Computed values

Formula	Symmetry	System	Theory	Remark	top zone-centre optical mode [cm-1]
Cs2V2Br5Cl	No. 38	-	DFT (PBEsol)	not the ground state; without LO-TO splitting	301
ZrPd3Au2	Cmmm	+1% biaxial strain in the (001) plane	MACE-MPA-0 (machine-learned potential)	without LO-TO splitting	176
La6Tl3In	Pmm2	-	PET-MAD-S 1.6 (machine-learned potential)	without LO-TO splitting	134
Ba2ScHfO6	Fm-3m	-	PET-OMAD-S (machine-learned potential)	without LO-TO splitting	740
AgSn2Te3	No. 71	+1% [010] uniaxial strain	DFT-LDA	without LO-TO splitting	124
half-Heusler MgPtSb	F-43m	+1% biaxial strain in the (110) plane	WC	without LO-TO splitting	235
Nb2PtNi	No. 139	-	DFT (PBEsol)	without LO-TO splitting	273
ordered Sn0.25Si0.75	No. 164	+1.5% [0001] uniaxial strain	DFT (r2SCAN)	without LO-TO splitting	472
Cu2CdGeS2Se2	No. 42	-2.4% (001) biaxial strain	PET-OMAD-S (machine-learned potential)	without LO-TO splitting	340
SrZnO2	R-3m	-	PET-OMAD-S (machine-learned potential)	without LO-TO splitting	758
CaYNi2	No. 123	-	SG4	without LO-TO splitting	218
MgTi2Cr	No. 123	-	N12	doubtful: the result may have an error that comes from the set-up or the analysis; without LO-TO splitting	361
Pb7S3Se4	No. 160	-	DFT (PBEsol)	without LO-TO splitting	223
BaCdIn3	No. 119	+1% [100] uniaxial strain	DFT (r2SCAN)	without LO-TO splitting	156
Al7P5As2	No. 160	-	SevenNet-l3i5+D3(BJ) (machine-learned potential)	without LO-TO splitting	449
Br3F	Cmc21	at 2 GPa	DFT-LDA	without LO-TO splitting	331